At the r2SCAN+rVV10 level, a freestanding (110)-oriented rutile TiO2 (P42/mnm) film 6 cation layers thick ((2×1) surface supercell, unpassivated, 1 Ca_Ti + 1 V_O per 38 Å², dopants in the central layers) (remark: not checked against measurements; the k-mesh can miss a band edge) shows an ionisation potential referenced to the higher of the two faces' vacuum levels of 7.77 eV, an ionization potential (IP) at the face with the lower vacuum level of 7.39 eV, an E_EA on the high-vacuum-level side of the film of 5.58 eV, a lower-vacuum-level-side electron affinity of 5.20 eV and a computed bandgap energy (counting any surface states) of 2.2 eV. According to r2SCAN+rVV10, a β-Ga2O3(100) slab in vacuum (6 cation layers, bulk space group C2/m) (indices on the 12.2×3.0×5.8 Å cell, (2×1) cell, no passivation, 1 substitutional Al on Ga per 35 Å² supercell, dopants at mid-slab) (remark: not checked against measurements; the k-mesh can miss a band edge) has an ionisation potential referenced to the higher of the two faces' vacuum levels of 7.34 eV, an ionization potential (IP) at the face with the lower vacuum level of 7.22 eV, an E_EA on the high-vacuum-level side of the film of 4.44 eV, a lower-vacuum-level-side electron affinity of 4.32 eV and a computed bandgap energy (counting any surface states) of 2.9 eV. According to HSE06 on r2SCAN+rVV10 geometries, a free-standing (010) slab of polar orthorhombic (Pca21) Hf0.5Zr0.5O2 with 2 cation layers (P ∥ c, Hf/Zr layer-ordered, relaxed in-plane lattice parameters, as-cut areas, clean surfaces) (remark: not checked against measurements; the film left that phase as it relaxed, and what it became depends on the search; the k-mesh can miss a band edge) has an IP (average of both sides) of 9.43 eV, an average electron affinity (EA) of the top and bottom surfaces of 2.96 eV and a computed bandgap energy (counting any surface states) of 6.5 eV. According to r2SCAN+rVV10, a freestanding (110)-oriented rutile TiO2 (P42/mnm) film 6 cation layers thick (unpassivated slab, 2×1 in-plane supercell, 1 Ce in place of Ti per 38 Å², dopants in the second cation plane) (remark: not checked against measurements; the k-mesh can miss a band edge) has a depth of the valence band maximum below the vacuum level of the face near the dopants of 7.99 eV, an IP (far surface) of 7.61 eV, an electron affinity χ on the dopant side of 5.84 eV, an electron affinity (E_vac − E_C), far face of 5.45 eV and a computed bandgap energy (counting any surface states) of 2.1 eV.